| crystal | space group | system | functional | result |
|---|---|---|---|---|
| trigonal HfPd2O6 | P-31m | - | MACE-MPA-0+D3(BJ) (machine-learned potential) | elastic stiffness c44 109.9 GPa; Hill-averaged Poisson ratio 0.331; speed of sound (longitudinal, polycrystalline) 6.212 km/s; v_t (polycrystal) 3.123 km/s; elastic Debye temperature θ_D 463.6 K |
| tetragonal CrCoPt6 | P4mm | - | PET-OMat-S (machine-learned potential) | elastic stiffness c44 109.3 GPa; Hill-averaged Poisson ratio 0.318; speed of sound (longitudinal, polycrystalline) 4.145 km/s; v_t (polycrystal) 2.140 km/s; elastic Debye temperature θ_D 291.0 K |
| tetragonal Nb2Al | I4/mmm | - | PET-OMAD-S (machine-learned potential) | elastic stiffness c44 51.08 GPa; Hill-averaged Poisson ratio 0.350; speed of sound (longitudinal, polycrystalline) 5.347 km/s; v_t (polycrystal) 2.569 km/s; elastic Debye temperature θ_D 333.4 K |
| rhombohedral Ga4Al3N2As5 | R3m | - | PET-OMAD-S (machine-learned potential) | elastic stiffness c44 33.87 GPa; Hill-averaged Poisson ratio 0.345; empirically estimated Vickers hardness 4.212 GPa; speed of sound (longitudinal, polycrystalline) 4.982 km/s; v_t (polycrystal) 2.424 km/s; elastic Debye temperature θ_D 303.6 K |
| tetragonal Sc2Ag | I4/mmm | - | MACE-MPA-0 (machine-learned potential) | elastic stiffness c44 45.61 GPa; Hill-averaged Poisson ratio 0.290; speed of sound (longitudinal, polycrystalline) 4.283 km/s; v_t (polycrystal) 2.330 km/s; elastic Debye temperature θ_D 274.8 K |
| tetragonal Mg4ZnSeTe4 | I-4m2 | using the Cd4ZnSeTe4 cell parameters | PET-OMAD-S (machine-learned potential) | elastic stiffness c44 17.38 GPa; Hill-averaged Poisson ratio 0.331; speed of sound (longitudinal, polycrystalline) 3.644 km/s; v_t (polycrystal) 1.830 km/s; elastic Debye temperature θ_D 193.1 K |
| tetragonal Li2SrCrO4 | I-42m | - | DFT-r2SCAN | elastic stiffness c44 38.10 GPa; largest atomic spin magnetic moment 1.621 μ_B; Hill-averaged Poisson ratio 0.294; speed of sound (longitudinal, polycrystalline) 6.199 km/s; v_t (polycrystal) 3.349 km/s; elastic Debye temperature θ_D 489.9 K |
| MgZnSe2 | P-6m2 | - | DFT (LDA) | elastic stiffness c44 27.01 GPa; Hill-averaged Poisson ratio 0.365; speed of sound (longitudinal, polycrystalline) 4.418 km/s; v_t (polycrystal) 2.037 km/s; elastic Debye temperature θ_D 240.9 K |
| rhombohedral Ba2Pd6GaAs | R-3m | - | DFT-HSE06 | elastic stiffness c44 17.90 GPa; Hill-averaged Poisson ratio 0.375; speed of sound (longitudinal, polycrystalline) 3.728 km/s; v_t (polycrystal) 1.669 km/s; elastic Debye temperature θ_D 199.7 K |
| Li4WO5 | I4 | - | DFT-PBEsol | elastic stiffness c44 89.32 GPa; Hill-averaged Poisson ratio 0.175; speed of sound (longitudinal, polycrystalline) 5.302 km/s; v_t (polycrystal) 3.329 km/s; elastic Debye temperature θ_D 528.6 K |
| rhombohedral MgCdZn5O7 | R3m | - | MACE-MPA-0 (machine-learned potential) | elastic stiffness c44 29.27 GPa; Hill-averaged Poisson ratio 0.359; speed of sound (longitudinal, polycrystalline) 5.624 km/s; v_t (polycrystal) 2.639 km/s; elastic Debye temperature θ_D 376.4 K |
| tetragonal TiMo2Cu | P4mm | - | PET-OMat-S (machine-learned potential) | elastic stiffness c44 70.51 GPa; Hill-averaged Poisson ratio 0.320; speed of sound (longitudinal, polycrystalline) 5.699 km/s; v_t (polycrystal) 2.933 km/s; elastic Debye temperature θ_D 396.8 K |